Computed values

compound  space group  functional  net magnetic moment [μB/atom]
Ag2HgGeS4  I-42m  r2SCAN  0.00
orthorhombic Rb2Se3 (rubidium selenide)  Cmc21  r2SCAN+rVV10  0.00
YTi4N5  I4/m  r2SCAN  0.00
orthorhombic SrGeO2  Pmmn  r2SCAN+rVV10  0.00
orthorhombic HgLiAsO4  Cmcm  r2SCAN  0.00
monetite (CaHPO4)  P1  r2SCAN  0.00
cubic Pd2AgBi intermetallic  Fm-3m  r2SCAN+rVV10  0.00
cubic Fe3Ni20B6 (iron nickel boride)  Fm-3m  r2SCAN  0.50